Computed values

r²SCAN+rVV10 predicts that SH on the hydroxylated (0001) face of alpha-phase Al2O3 bearing 15.3 bridging OH nm⁻² (undissociated, 0.73 molecules/nm²) has a d_min(S_ads-O_surf) of 2.50 Å, a shortest donor-H-to-acceptor distance in O-H···S hydrogen bonds from the surface of 2.63 Å and a largest change in d(S–H) from the free to the adsorbed molecule of -0.001 Å.